Nb3Ta2Mo2 intermetallic (space group R-3m) | DFT-PBEsol | second-order elastic constant C33: 315.1 GPa | second-order elastic constant C44: 77.18 GPa | Poisson's ratio ν_H in the Hill approximation: 0.383 | speed of sound (longitudinal, polycrystalline): 4.958 km s⁻¹ | polycrystalline shear wave velocity: 2.158 km s⁻¹ | elastic Debye temperature θ_D: 283.2 K
CsBr2 (space group C2/m) | DFT-HSE06 | formation enthalpy: -1.4 eV/atom
AlGa2NAs2 (space group Imm2), uniaxially strained by +2.25% along [100], zero transverse strain | DFT-PBEsol | total energy per atom referenced to zero strain: 5.108 meV/atom | σ_uniaxial (tensile > 0): 3.998 GPa
TaPt4 intermetallic (space group I4/m) | SevenNet-l3i5 (machine-learned potential) | lowest optical phonon frequency at Γ (imaginary shown as negative): 80.46 cm-1
hafnium vanadium sulfide HfV2S4 (space group Imma) | DFT-r2SCAN (remark: doubtful: it includes the strain energy of another functional's geometry) | formation enthalpy: -1.4 eV/atom
SnGe3Si6 (space group Imm2), (100)-plane biaxial strain: +1.5% | DFT-HSE06 | calculated E_g^dir: 0.543 eV | total energy per atom referenced to zero strain: 5.828 meV/atom | ⟨σ_∥⟩ (tension positive): 2.759 GPa
BaSrPdAg (space group F-43m) | DFT-PBEsol | electronic DOS in a window of about ±0.2 eV centered on the Fermi energy: 0.553 states/eV per atom | mean carrier speed at the Fermi energy: 5.439 10⁵ m/s | modulus of rigidity (Hill average): 15.10 GPa | isotropic Young's modulus in the Voigt–Reuss–Hill (VRH) scheme: 39.86 GPa | second-order elastic constant C11: 58.67 GPa | second-order elastic constant C12: 25.90 GPa
Ca2MgNSb (space group P4/mmm), in the Ca2MgNBi lattice | DFT-r2SCAN | average nearest-neighbor distance: 2.518 Å | average of the 12 shortest interatomic distances from the Sb site: 3.362 Å